## Ni5Si4(10-1) surface (P2_1/m), NSP calculation
r2SCAN results
vacuum work function: 4.72 eV

## Mg2Be6Te3Se5 (P1)
HSE06 results
hole Fermi surface complexity factor (HSE06): 1.0
hole mass mh along the lowest-mass direction with the HSE06 hybrid functional: 0.42 m_0
maximum effective mass of holes over all directions with the HSE06 hybrid functional: 1.27 m_0
minimum vertical separation between the two highest valence bands near the VBM (HSE06): 0.13 eV
assured hole Fermi surface complexity factor (HSE06): 1.0
assured m*_DOS,h (HSE06): 0.57 m_0

## Ac2Pd6Si (P4mm)
r2SCAN results
magnetic moment per atom: 0.00 μB per atom

## K6LiMg4AlSb2As4 (C222)
HSE06 results
calculated band-gap energy: 1.80 eV

## In4B9N13 (Cm)
r2SCAN results
crystal density: 4.04 g/cm^3
E_hull (compound itself excluded from the hull): 78 meV per atom
cohesive energy: 5.81 eV per atom

## Y2MnOs3 (P6_3/mmc), Vac_Y× center, yttrium-rich environment
r2SCAN results
formation energy: 3.23 eV

## Nb3V5O20 (P4)
r2SCAN results
incompressibility: 41 GPa

## Ca3Hf5C5O3 (R3m)
r2SCAN results
calculated band-gap energy: 0.00 eV

## Ta4W4InSe (I4mm)
PBEsol results
shear modulus: 63 GPa
tensile modulus: 167 GPa

## Ti3N2S (P63/mmc)
r2SCAN results
crystal density: 5.08 g/cm^3
cohesive energy: 6.20 eV per atom
total DOS at the Fermi energy: 0.329 per eV per atom

## CoNiPt (P2/m)
r2SCAN results
magnetic moment per atom: 1.07 μB per atom

## Mg2Ti2Pt3 (I4/mmm)
PBEsol results
magnetic moment per atom: 0.00 μB per atom

## delafossite AgAlO2 (R-3m)
DD-r2SCANH with spin-orbit coupling results
bandgap difference (lowest direct − fundamental, DD-r2SCANH): 1.40 eV

## WZ AlAs
r2SCAN+rVV10 results
total (electronic + ionic) dielectric constant ε0 for screening of a point charge: 10.2

## TaMoTeF15 (P-3)
G0W0@r2SCAN (with r2SCAN's spin-orbit coupling added) results
calculated lowest direct G₀W₀ quasiparticle gap including SOC: 6.70 eV
calculated G0W0+SOC direct–fundamental gap difference: 0.04 eV

## CuBe2P2N5 (C222_1)
r2SCAN results
volume: 8.5 A^3/atom

## Y3Sc2Al3O12 (Ia-3d)
r2SCAN results
crystal density: 4.46 g/cm^3
E_hull (compound itself excluded from the hull): -14 meV per atom
cohesive energy: 6.97 eV per atom

## (AsF5)15(COF4) (Pm)
HSE06 results
calculated band-gap energy: 5.62 eV

## Zn2Ga4Se5S3 (P2_1)
r2SCAN+rVV10 results
hydrogenic donor ionization energy ED: 29.6 meV
effective Bohr radius of a hydrogenic donor: 25.5 Å
total (electronic + ionic) dielectric constant ε0 for screening of a point charge: 9.5

## Sr2MgO2Te (P4/mmm)
r2SCAN+rVV10 results
magnetic moment per atom: 0.00 μB per atom

## Li3Mn2SiTe6 (C2)
r2SCAN results
volume: 30.1 A^3/atom

## LiCuAl2S4 (Pmn2_1), Ni_Cu center
the study of a defect (r2SCAN, against HSE06's band edges) results
E_form (mid-gap Fermi level, growth conditions favoring the defect): 0.41 eV

## AgTaF6 (P4_2/mcm)
r2SCAN results
E_form: -2.97 eV per atom

## BaNiO3 (R-3m), Vac_O× center, oxygen-rich environment
r2SCAN+U results
formation energy: 0.08 eV

## Cu2O(30-1) surface (P2_1/m)
r2SCAN+U+rVV10 results
surface formation energy: 0.99 J m⁻²

## MgAgIn(211) surface (F-43m)
r2SCAN results
surface formation energy: 0.70 J m⁻²

## Zr12CdTlC6Te4 (P-6)
r2SCAN results
crystal density: 7.55 g/cm^3
cohesive energy: 6.17 eV per atom
total DOS at the Fermi energy: 0.191 per eV per atom

## TeSe (P3_121)
r2SCAN+rVV10 results
volume: 30.3 A^3/atom

## L10 MnIr
r2SCAN results
lowest antisite pair formation energy: 1.31 eV

## Sc2Al2C3 (R-3m)
the study of doping limits (r2SCAN, against HSE06's band edges) results
p-type doping limit relative to the valence band maximum: 0.20 eV
n-type doping limit below the conduction band minimum: -1.07 eV

## Ga2Mo3O12 (R-3)
r2SCAN+U results
incompressibility: 24 GPa

## Sr2Ca3As3 (P63/mcm), (0001) surface
r2SCAN+rVV10 results
vacuum work function: 1.61 eV